When Nb2TiVS2O6 (Amm2) is calculated with MS0, the DOS within ~0.4 eV of E_F is 0.117 states/eV per atom, the spin polarization around the Fermi energy is 14.37 % and the largest local magnetic moment (spin contribution) is 1.832 μ_B.
We ran GGA-PBEsol on neutral Fe(Pt) in Fe3Pt (No. 223) (32 atoms/cell) and found that its DOS within ~0.4 eV of E_F is 0.834 states/eV per atom, its spin polarization around the Fermi energy is -38.91 %, its M_tot per cell is 69.85 μ_B and its largest local magnetic moment (spin contribution) is 2.748 μ_B.
When Bi(Ta) in ZrTi2TaN4 (No. 10) (substitution level 1/4) is calculated with optB88-vdW, the DOS within ~0.4 eV of E_F is 0.412 states/eV per atom.
When Ti4InN2S (No. 187) is calculated with LDA, the DOS within ~0.4 eV of E_F is 0.501 states/eV per atom.
When Mo3WO6 (No. 146) is calculated with GGA-PBEsol, the DOS within ~0.4 eV of E_F is 0.162 states/eV per atom and the mixing energy relative to Mo2O3 and W2O3 in the R-3c structure is -6.314 meV per atom.
When neutral Ca(i) in SrCaAuAl (No. 38) (24 atoms/cell) is calculated with r2SCAN+SOC, the DOS within ~0.4 eV of E_F is 0.553 states/eV per atom.
We ran LDA on WCr4Ga (No. 216) and found that its DOS within ~0.4 eV of E_F is 0.749 states/eV per atom.
When La6InGe2 (No. 189) is calculated with r²SCAN, the DOS within ~0.4 eV of E_F is 1.004 states/eV per atom.